Computed values

We ran GW (G0W0 from r²SCAN) on Ni$_{3}$Sb$_{4}$O$_{6}$F$_{6}$ in #217 and found that its calculated band gap E$_{g}$ is 3.54 eV.
When Pd$_{4}$BiSb in #12 is calculated with r²SCAN, the ε$_{2}$^inter(0.5 eV) is 69, the ε$_{2}$^inter(0.75 eV) is 33, the ε$_{2}$^inter(1 eV) is 21, the ε$_{2}$^inter(1.25 eV) is 19, the ε$_{2}$^inter(1.5 eV) is 16 and the ε$_{2}$^inter(2 eV) is 14.
When hexagonal WC in P-6m2 is calculated with r²SCAN, the ε$_{2}$^inter(3 eV) is 21 and the ε$_{2}$^inter(5 eV) is 16.
We ran r²SCAN+U on NiIrF$_{6}$ in #163 and found that its electron effective mass m$_{n}$* (density of states) is 13 m0, its N$_{C}$ (300 K) is 1.2e+21 cm⁻³, its energy of the next same-spin conduction band above the lowest conduction band is 0.00 eV, its ΔE from CBM to opposite-spin CBM is 2.36 eV, its hole effective mass m$_{h}$* is 9.1 m0 and its hole DOS mass m$_{dh}$ is 9.8 m0.
We ran r²SCAN+U+rVV10 on Cr(BF4)Cl in C2/m and found that its volume is 14.8 Å³/atom.
When Cu2GaHoO7Sr2 in Ima2 is calculated with r²SCAN+U, the Ga–O nearest-neighbor distance is 1.83 Å, the Cu–O nearest-neighbor distance is 1.92 Å, the Ho–O nearest-neighbor distance is 2.32 Å and the Sr–O nearest-neighbor distance is 2.46 Å.
We ran r²SCAN+U on MgMnV2O6 in C2/c and found that its Bader volume averaged over Mg sites is 4.8 Å^3, its Bader volume averaged over Mn sites is 9.2 Å^3, its Bader volume averaged over V sites is 8.4 Å^3 and its Bader volume averaged over O sites is 14.1 Å^3.
We ran r²SCAN+rVV10 shifted to the HSE06 gap on Ba$_{2}$TeI$_{2}$ in #164 and found that its refractive index n (λ → ∞) is 2.04, its electronic contribution to the dielectric constant is 4.17, its index of refraction n for 589 nm light is 2.14, its long-wavelength birefringence is 0.031, its birefringence at 589 nm is 0.039 and its V$_{d}$ is 14.